Computed values

RhCo₂Pt(100) (I4̄m2), 3.7 Å thick layer; GGA-PBEsol; mean density of states in a window of roughly ±0.2 eV centred on EF: 1.433 states/eV per atom; near-EF spin polarization: -59.62 %; maximum local spin moment: 2.023 μ_B